Simulation summary

Calculations on interstitial H atom in the vicinity of the a-Al$_2$O$_3$/a-InGa$_3$Zn$_2$O$_8$ interface (host a-InGa$_3$Zn$_2$O$_8$, depth from interface 2: 1.4 Å, bonded neighbors: 1 O at q = +1, 2 Ga at q = -1) with TASK (remark: one site in one model; a metastable level in HSE06; the glass itself may hold the carrier; the same calculation in HSE06 missed its lab check) yield a transition level above valence band of amorphous InGa3Zn2O8 (0/-1) of 0.91 eV.
With HSE06, we obtain for interstitial H atom in the vicinity of the a-HfO$_2$/a-InGa$_3$Zn$_2$O$_8$ interface (site in a-InGa$_3$Zn$_2$O$_8$ at 0.2 Å from interface no. 1, bound to 1 O in the +1 state and to 1 Hf plus 1 Zn in the -1 state) (remark: one site in one model; one charge is only metastable; this method missed its lab check) a transition level above valence band of amorphous InGa3Zn2O8 (+1/0) of 5.95 eV, a transition level below conduction band of amorphous InGa3Zn2O8 (+1/0) of -3.09 eV, a transition level above valence band of amorphous HfO2 (+1/0) of 5.39 eV, a transition level below conduction band of amorphous HfO2 (+1/0) of 0.16 eV, a transition level above valence band of amorphous InGa3Zn2O8 (+1/-1) of 4.07 eV and a transition level below conduction band of amorphous InGa3Zn2O8 (+1/-1) of -1.21 eV.